Computed values

* TiMoN2O2 (space group C2/m), +1% biaxial strain in the (010) plane, other dimensions held: PET-OMat-S (machine-learned potential) strain energy E_s 2.507 meV/atom, half-trace of the in-plane stress tensor (compression negative) 2.982 GPa
* Cu2MnGaSe4 (space group I-4), +1% uniaxial strain along [001]: MACE-MPA-0 (machine-learned potential) strain energy E_s 0.217 meV/atom, axial stress under uniaxial loading (tensile positive) 0.307 GPa
* W2MoS3Se3, two-dimensional (2D) nanosheet, +2.4% uniaxial strain in its plane, at right angles to a shortest lattice vector: Stillinger-Weber (force field) strain energy E_s 5.901 meV/atom, in-plane uniaxial stress (+ tensile, − compressive) 2.619 N/m
* BiSbSe3, sheet, +1.2% biaxial strain in its plane: PET-MAD-S 1.6+D3(BJ) (machine-learned potential) strain energy E_s 1.909 meV/atom, average in-plane stress (tensile positive) 0.863 N/m
* ordered W0.75Mo0.25S2 (space group Imm2), +2% biaxial strain in the (010) plane: PET-OMat-S+D3(BJ) (machine-learned potential) strain energy E_s 11.71 meV/atom, half-trace of the in-plane stress tensor (compression negative) 5.137 GPa
* MoSi2-type OsAl2, -1.6% biaxial strain in the (001) plane: GGA-PBE strain energy E_s 8.636 meV/atom, half-trace of the in-plane stress tensor (compression negative) -6.238 GPa
* LaMnFeGe2 (space group I-4m2), +4.5% uniaxial strain along [110]: MACE-MPA-0 (machine-learned potential) strain energy E_s 9.799 meV/atom, axial stress under uniaxial loading (tensile positive) 3.646 GPa
* ordered Hf0.25Ti0.75O2 (space group P-4m2), -1% biaxial strain in the (100) plane: GFN1-xTB (tight binding) strain energy E_s -0.280 meV/atom, half-trace of the in-plane stress tensor (compression negative) -0.320 GPa